With r2SCAN, we obtain for B₂BeO₄ (space group Pc, #7) a volume of 7.0 Å³ per atom.

With HSE06, we obtain for AlC₂CsN₄ (space group P4₁22, #91) a calculated least direct gap of 5.25 eV.

Calculations on Lu2ZnS4 (space group Fd-3m) with r2SCAN+rVV10 yield a net magnetic moment of 0.00 μB per atom.

With phonons at Γ and the response to a field (r2SCAN+rVV10), we obtain for Ag₃Au₃Ge₁₀P₁₂ (space group C2, #5) a static permittivity, as AMSET was given it of 20.6 and a polar phonon's effective energy of 12 meV.

With G0W0 from r2SCAN, we obtain for pentaniobium trisilicide (space group I4/mcm, #140) a lifetime of electrons at 2 eV by G0W0 of 8.2 fs, an inelastic mean free path of electrons at 2 eV by G0W0 of 1.9 nm, an inelastic mean free path of electrons at 5 eV by G0W0 of 0.5 nm, a lifetime of holes at 2 eV by G0W0 of 11.1 fs and an inelastic mean free path of holes at 2 eV by G0W0 of 1.9 nm.

With r2SCAN, we obtain for B₈CdTi₅ (space group P-6m2, #187) a phonon-limited resistivity at 300 K along the best direction in r2SCAN of 9.55 μΩ cm, a ratio of the highest to the lowest resistivity by direction in r2SCAN of 5.70, a phonon-limited resistivity at 77 K by Ziman's formula in r2SCAN of 1.36 μΩ cm, a rise of the phonon-limited resistivity with temperature at 300 K in r2SCAN of 0.426 % per K, a Drude lifetime of the electrons at 300 K in r2SCAN of 33.9 fs and a plasma energy in r2SCAN of 3.31 eV.

Calculations on the (100) surface of Ag2Zn3ThTe2O12 (space group I41/acd) with r2SCAN (remark: may be polar) yield a surface energy of 1.12 J/m².

Calculations on CuLiO₂ (space group I4/m, #87) with r2SCAN+U yield a shear modulus of 20 GPa and a Young's modulus of 53 GPa.

Calculations on N₂OSrW (space group Pna2₁, #33) with rev-vdW-DF2 yield a density of 8.07 g/cm³.

Calculations on Sc₂Se₂Te (space group Immm, #71) with r2SCAN+rVV10 yield a lattice thermal conductivity along a at 300 K by the Boltzmann equation in r2SCAN of 7.49 W/(m K), a lattice thermal conductivity along b at 300 K by the Boltzmann equation in r2SCAN of 7.47 W/(m K), a lattice thermal conductivity along c at 300 K by the Boltzmann equation in r2SCAN of 4.53 W/(m K), a free path beyond which half of the heat is carried at 300 K by the Boltzmann equation in r2SCAN of 29.2 nm, a mean lattice thermal conductivity with one isotope of each element at 300 K by the Boltzmann equation in r2SCAN of 6.60 W/(m K) and a share of the heat-carrying phonons' scattering that is by four-phonon collisions at 300 K by the Boltzmann equation in r2SCAN of 15.0 %.

Calculations on the (211) surface of TaMo (space group Pm-3m) with r2SCAN yield a work function of 3.97 eV.

Calculations on GaAlTe2 (space group R3m) with r2SCAN+rVV10 yield a density of 4.75 g/cm³, an energy above competing phases of 2 meV/atom and a cohesive energy of 3.38 eV/atom.

With r2SCAN+rVV10, we obtain for PSe(100) surface (space group P2₁/c, #14) an ionization potential of 5.66 eV.

With r2SCAN+U, we obtain for lead manganite (space group R3m, #160) a largest atomic moment of 2.61 μB, a magnetisation of 0.53 T, a size of the spin polarisation at Fermi level of 76 % and a lead of parallel spins over the best other order of 16 meV per magnetic atom.

Calculations on AsCa₄Li₂O₂Sb (space group P4/mmm, #123) (carriers: both) with HSE06 with spin-orbit coupling where it matters, at 300 K yield a density-of-states mass of the electrons in HSE06 of 0.26 mₑ and a density-of-states mass of the holes in HSE06 of 0.32 mₑ.

With r2SCAN+rVV10, we obtain for BaSrPH (space group C2/m) a density of 4.03 g/cm³ and a cohesive energy of 3.58 eV/atom.

Calculations on CuSiF6 (space group P-1) (temperature: 300) with HSE06 yield a share of the heat-carrying phonons' scattering that is by four-phonon collisions at 300 K by the Boltzmann equation in HSE06 of 24.2 % and a free path beyond which half of the heat is carried at 300 K by the Boltzmann equation in HSE06 of 9.6 nm.

Calculations on In₂KNa₉O₈ (space group Pnma, #62) with r2SCAN yield a bulk modulus of 56 GPa.

With r2SCAN+rVV10, we obtain for InPtTe (space group Pbca, #61) a density of 10.64 g/cm³, an energy above competing phases of -23 meV/atom, a cohesive energy of 4.30 eV/atom and a states at Fermi level of 0.04 per eV per atom.

Calculations on TiP (space group P63/mmc) with PBEsol yield a bulk modulus of 151 GPa.

With r2SCAN+rVV10, we obtain for AgCdRbTe₂(010) surface (space group Cccm, #66) (remark: may be polar) a surface energy of 0.67 J/m².

With r2SCAN, we obtain for RuSe₂Y₃ (space group Immm, #71) a formation energy of -1.39 eV per atom.

Calculations on FeAl3O6 (space group R3) (temperature: 300, grain: 20) with r2SCAN+U yield a share of the heat-carrying phonons' scattering that is by four-phonon collisions at 300 K by the Boltzmann equation in r2SCAN+U of 2.6 % and a free path beyond which half of the heat is carried at 300 K by the Boltzmann equation in r2SCAN+U of 68.6 nm.

Calculations on CaCoIn4 (space group Pmma) with r2SCAN yield a formation energy of -0.24 eV per atom.

With Meep, on r2SCAN+U with the gap of HSE06, we obtain for Mn₂O₆Rh (space group P4₂/mnm, #136) a wire-grid extinction ratio at 365 nm of 24.2 dB and a wire-grid transmittance at 365 nm of 68 %.

With HSE06, we obtain for Nb₃O₆Zr (space group R-3, #148) a calculated band gap of 1.96 eV.

With r2SCAN, we obtain for ClHf₂N₂ (space group P-3m1, #164) a net magnetic moment of 0.00 μB per atom.

Calculations on Ir₂Ni₂Rh (space group C2/m, #12) with r2SCAN yield a largest atomic moment of 0.63 μB, a magnetisation of 0.25 T, a size of the spin polarisation at Fermi level of 4 % and a lead of parallel spins over the best other order of 10 meV per magnetic atom.

Measurements on CaO2 (I4/mmm) find a density of 3.23 g/cm³. With r2SCAN+rVV10, we obtain for calcium peroxide (space group P3₁21, #152) a density of 3.17 g/cm³, an energy above competing phases of 18 meV/atom and a cohesive energy of 4.85 eV/atom.

With HSEsol, we obtain for Al₄MgTe₇ (space group P1, #1) a volume of 31.4 Å³ per atom.

With r2SCAN, we obtain for S₂Sc₂Se (space group Immm, #71) a lattice thermal conductivity along a at 300 K by the Boltzmann equation in r2SCAN of 12.58 W/(m K), a lattice thermal conductivity along b at 300 K by the Boltzmann equation in r2SCAN of 9.76 W/(m K), a lattice thermal conductivity along c at 300 K by the Boltzmann equation in r2SCAN of 7.47 W/(m K), a free path beyond which half of the heat is carried at 300 K by the Boltzmann equation in r2SCAN of 36.5 nm, a mean lattice thermal conductivity with one isotope of each element at 300 K by the Boltzmann equation in r2SCAN of 10.09 W/(m K) and a share of the heat-carrying phonons' scattering that is by four-phonon collisions at 300 K by the Boltzmann equation in r2SCAN of 13.7 %.

Calculations on N₂O₂S₄ (space group P-1, #2) with r2SCAN+rVV10 yield a net magnetic moment of 0.00 μB per atom.